According to SevenNet-0 (machine-learned potential), orthorhombic Ca2MgS3 (Immm) has a compression modulus of 63 GPa. At the PBEsol level, the (010) orthorhombic PtAu4Ag surface (Cmc2_1) (14.8 Å thick layer) (remark: doubtful: this method may have relaxed the cell to another structure than the given one) shows a surface energy γ of 1.23 J/m2. According to r2SCAN, P substituting for Mg in LiNbO3-type MgTiO3 (R3c) (1 in 8) has a unit cell dimension a of 5.112 Å, a lattice parameter c of 13.80 Å, a ⟨dNN⟩ (dopant site, 6-fold coordination) of 2.081 Å and a relative change in volume per atom of 2.154 %. According to r2SCAN, the (001) monoclinic YAgSnTe3 surface (P2_1/m) (9.4 Å thick layer) has a theoretical lowest direct bandgap of 1.575 eV. According to r2SCAN, tetragonal Nb2CoIr5 (I4/mmm) has an atomic volume of 14.4 Å3/atom. At the LDA level, the (110) orthorhombic LuNiAl2 surface (Cmcm) (11.1 Å thick layer) (remark: doubtful: it includes the strain energy of another functional's geometry) shows a surface energy γ of 2.00 J/m2. According to HSE06+D3(BJ), 1T-vanadium(IV) sulfide has a net magnetization of 0.33 μB/atom. At the PBEsol level, an Au_Ag center in orthorhombic K3Ag2F7 (Ccce) (substitution level 1/4) (remark: doubtful) shows a substitution energy of 0.96 eV. At the r2SCAN+SOC level, the (11-20) trigonal LaAuZnAs2 surface (P3m1) (6.5 Å thick layer) shows a CBM depth below vacuum of 3.48 eV. At the HSE06 level, an ultrathin sheet of Sb6S4Te5 (remark: doubtful) shows an E_vac − E_VBM of 5.35 eV. According to TASK, Ir4SbAs3S4 (R3) has a hole conductivity effective mass (directional harmonic mean) of 0.531 m_0. According to PBEsol, a (110) thin film of Ba2AuP (film thickness ~8 Å, plane indexed on the ordered lattice, Bi replacing the outermost P atoms) (remark: doubtful) has a mean nearest-neighbor separation of 3.326 Å.